crystal	space group	case	theory	remark	result
α-aluminum oxide	R-3c	substitutional gallium impurity at the aluminum site neighboring a substitutional zirconium impurity at the aluminum site, charge +1, atom: O with 2 Al at 1.87 to 1.88 Å, 1 Ga at 2.10 Å and 1 Zr at 2.14 Å, 2.1 Å from the defect	r2SCAN ΔSCF	such values missed their lab check	O 1s core-level shift relative to the perfect crystal 0.26 eV; initial-state term of ΔEB(O 1s) (defective minus perfect crystal) 0.68 eV; core-hole screening component of the oxygen 1s XPS chemical shift vs. the defect-free crystal -0.42 eV
h-BN	P63/mmc	O on N's site next to Si on B's site, at the measured lattice, charge -1, spin 1/2, about C1 symmetry, nucleus: B with 3 N at 1.52 to 1.53 Å, 2.16 Å from the atom with the most spin	r2SCAN on HSE06 geometries	this charge is never the stable one	¹¹B nuclear quadrupole coupling eQV_zz/h 0.50 MHz; atomic spin population (Voronoi partitioning) 0.126 electrons
amorphous In-Ga-Zn oxide (In:Ga:Zn = 1:4:1)	-	O atom (of a hydroxyl; neighbours Ga at 1.87 Å (which has 4 O), In at 2.37 Å (6 O); H at 0.970 Å; 0.97 Å from the defect) at interstitial H (charge -1; as a hydroxyl; nearest metals Ga at 2.4 Å, In at 2.7 Å, Ga at 3.0 Å, Ga at 3.3 Å and Ga at 3.4 Å)	r2SCAN ΔSCF	a learned potential made the glass; metals trap two of the electrons, and in HSE06 such forms are almost never as stable as charge +1; includes a lasting rearrangement of the glass; without the cell's charged background, about 0.2 eV higher per unit of positive charge	O 1s XPS binding energy shift vs. the mean over O atoms in the defect-free film 1.28 eV
P-doped CdTe (F-43m, 2.3×10²⁰ cm⁻³, 1.56% of Te sites substituted)	-	periodic array of neutral dopants, at the undoped r2SCAN+rVV10 lattice, no spin-orbit coupling	r2SCAN	not checked against measurements	EV − EF (undoped host with the same number of holes in jellium) 0.081 eV
the second transition state in the aqueous cleavage of the Si-O bond of Si(OH)F2-OSiH3 (a cluster model of SiO2) by acid hydrolysis with H3O⁺	-	1 further explicit water, etchant at 1 mol/L, associative path; at this point: H transfer	ωB97M-V/SMD//B3LYP-D4	-	Wiberg bond order (WBO) of the silicon–oxygen bond to the leaving group 0.47; IAO charge on the central Si atom 2.02 e; q_IAO(leaving O) -0.86 e
Ge(100)-(2×1), with one OH and one H on each dimer, and every OH on the same side of the row	-	reacted ZnEt2 (split into C2H6OZn (with OH from the slab, on O) and C2H5 (on Ge)), coverage 0.78 per nm²	r2SCAN on r2SCAN+rVV10 geometries	other products may be lower	ΔVL on adsorption with respect to the adsorbate-free substrate -0.24 eV
second transition state in the aqueous oxidation of the Si-Si bond of Si(NH2)3-SiH3 (a cluster model of silicon-rich nitride) by H2O2	-	3 further explicit waters, etchant at 1 mol/L, multistep oxidation; at this point: Si-O forms, Si-Si breaks and O-O breaks	B3LYP-D4/C-PCM	-	Si–Si_LG distance (LG: leaving group) 2.468 Å; absolute value of the imaginary frequency 502 cm^-1
In-Ga-O in the amorphous phase (In:Ga at. ratio 2:1)	-	In atom (bonded to 6 O; 3.58 Å from the defect) at interstitial H (charge -1; as H on metal; nearest metals In at 2.0 Å, In at 2.0 Å, Ga at 3.0 Å, Ga at 3.2 Å and In at 3.5 Å)	HSE06 on r2SCAN geometries	such values missed their lab check, which had only other elements; a learned potential made the glass; usually not the lowest form at this charge; includes a lasting rearrangement of the glass	C_Q (e²qQ/h) of ¹¹⁵In 174 MHz
wurtzite gallium nitride	-	substitutional manganese impurity at the gallium site neighboring an interstitial fluorine atom, in its lowest form at each charge	r2SCAN	not checked against measurements	min eig(Pij), elastic dipole tensor, q = +1, EF − E_VBM = 0 (positive for expansion) 4.8 eV; intermediate principal value of the elastic dipole tensor (positive = expansive) for charge state +1, Fermi level at the VBM 8.1 eV; most positive principal value of the elastic dipole tensor for charge state +1, Fermi level pinned at the VBM (positive for an expansive defect) 9.9 eV
In-Ga-O in the amorphous phase (In:Ga at. ratio 1:5)	-	Ga atom (bonded to 4 O; 2.85 Å from the defect) at interstitial H (charge +1; as a hydroxyl; nearest metals Ga at 2.3 Å, Ga at 2.6 Å, Ga at 2.8 Å, Ga at 2.8 Å and Ga at 2.8 Å)	r2SCAN	not checked against measurements; a learned potential made the glass; without the cell's charged background, about 0.2 eV higher per unit of positive charge; with the core hole its sign may differ	initial-state contribution to the Ga 1s binding energy shift from the average over Ga atoms in the defect-free film 0.32 eV; initial-state Ga 1s core-level binding energy shift relative to the same atom in the defect-free structure -0.03 eV
polar orthorhombic (Pca21) Hf0.5Zr0.5O2 with Y on 12.5% of the cation sites and compensating vacancies on 3.12% of the O sites	-	(111) film at 0% biaxial strain, one quasi-random Hf14Zr14Y4O62 cell, uniform polarization reversal through the tetragonal structure	r2SCAN+rVV10	not checked against measurements; the reversed state isn't stable	barrier toward the tetragonal phase 17.7 meV per formula unit
Σ5 (310)[001] symmetric tilt boundary in fcc Cu containing interstitial B	-	one B atom per 0.20 nm² of boundary, pulled along its normal at 0 K with the lateral lattice held, 40-site bicrystal 3.6 Å across at its narrowest with boundaries 12 Å apart	RPBE	not checked against measurements; usually a few % past an instability	theoretical tensile strength from the maximum of the normal stress–strain curve 14.3 GPa